r2SCAN meta-GGA predicts that Sb(i) migration in boron nitride (zinc-blende, q=+3) (remark: r2SCAN's barrier changed by -0.38 eV from the smaller supercell to the larger, so it may not be converged in the cell's size; this method missed its lab check) has a barrier to long-range migration in 3D of 6.19 eV.

r2SCAN meta-GGA gives Ru migration by the interstitial mechanism in LaAlO3 (R-3c) (rhombohedral, charge +1, unpaired electrons: 1) an E_mig for 3D diffusion of 2.33 eV.

r2SCAN meta-GGA gives K migration by the interstitial mechanism in ZnO (wurtzite, charge +1) (remark: this method missed its lab check) a migration barrier in the (0 0 1) plane of 0.37 eV.

HSE06 hybrid DFT predicts that Va(C)-mediated Si(C) diffusion in carbon (Fd-3m) (diamond-cubic, q=-2) has an E_mig for 3D diffusion of 8.03 eV.